Simulation summary

compound & theory & remark & log10 of the high-pressure rate constant in s⁻¹ (400 °C) \\
\hline
the gas-phase reaction AlH2(SiH3) → AlH + SiH4 & transition-state theory on ωB97M-V//PBE0-D3(BJ) & not checked against measurements & -1.2 \\
gas-phase reaction ZrCl3(OtBu) → ZrCl3(OH) + Me2C=CH2 & transition-state theory on ωB97M-V//PBE0-D3(BJ) & not checked against measurements & -0.9 \\